Simulation summary

Crystal; Symmetry; Case; Functional; Remark; Result
columbium carbide; Fm-3m, cubic; H in an interstitial position (H_i), in equilibrium with H2 at 1 bar, compound phases excluded; RPBE on rescaled r2SCAN geometries; "not checked against measurements; the defect's cell may have distorted, which slightly raises its energy"; "log10 of the hydrogen solubility (atoms per host atom) at 100 °C -32.4; log10 of the hydrogen solubility (atoms per host atom) at 400 °C -19.3; log10 of the hydrogen solubility (atoms per host atom) at 800 °C -13.3"
aluminium arsenide; F-43m, cubic; vacancy Frank partial, Burgers vector b = 1/3⟨111⟩, dislocation line ∥ ⟨110⟩, stacking fault plane (111), most stable core found, periodic dipole array, core–core distance 17 Å; DFT-r2SCAN; not checked against measurements; "shortest Al–As bond at the As dislocation core 2.40 Å; d_max(Al–As) at the As core 2.59 Å; shortest As–As bond in the As dislocation core 2.49 Å; d_max(As–As) at the As core 2.54 Å"